Simulation summary

Task: estimate the r2SCAN result for Y₂Ge [R3̄].
Answer: D_calc 5.30 g/cm³, signed distance to the hull of all other phases (positive above) 18 meV atom⁻¹, cohesive energy Ec 4.85 eV per atom and density of states at the Fermi energy 0.44 per eV per atom

Task: estimate the r2SCAN result for Y2HfO5 [C2/m].
Answer: D_calc 6.46 g/cm³ and cohesive energy Ec 7.43 eV per atom

Task: estimate the r2SCAN+U result for Ni₅PtO₈ [Immm].
Answer: D_calc 7.03 g/cm³ and signed distance to the hull of all other phases (positive above) 23 meV atom⁻¹

Q: What does r2SCAN give for Ta₃Te [Cmcm]?
A: The D_calc is 11.35 g/cm³, the signed distance to the hull of all other phases (positive above) is 132 meV atom⁻¹, the cohesive energy Ec is 6.61 eV per atom and the density of states at the Fermi energy is 0.84 per eV per atom.